Q: What does DFT-r2SCAN give for the (111) surface plane of intermetallic Sr2Mg16In [Cm]?
A: The specific surface energy is 0.7 J/m2.